Simulation summary

PBEsol run on GaAl3PAs3 [P3m1] finished: computed largest gap near E_F = 1.244 eV, computed occupied-unoccupied gap = 1.244 eV
DD-RSH-CAM run on K2AlH5 [P4/mmm], neutral vacancy on the H sublattice (V_H) (1-fold site), periodic cell with 32 atoms finished: computed largest gap near E_F = 2.490 eV, computed occupied-unoccupied gap = 2.406 eV, total spin moment per cell = 1 μ_B, max. atomic spin moment m_s = 0.034 μ_B